In$_{2}$Al$_{2}$P$_{3}$As [P$\bar{4}$m2, no. 115], -1.5% uniaxial strain along [110] / DFT-HSE06 / unit-cell edge length a: 4.032 angstrom / lattice parameter c: 11.54 angstrom / mass density: 3.997 g/cm³ / mean nearest-neighbour distance: 2.456 angstrom / minimum first-shell distance around Al: 2.394 angstrom / longest center-to-vertex distance in the Al coordination polyhedron: 2.405 angstrom
L12 TiAl$_{3}$ [Pm$\bar{3}$m, no. 221] / mBEEF / average DOS within approximately ±0.2 eV of the Fermi level: 0.543 states/eV per atom / average v$_{F}$: 5.401 10⁵ m/s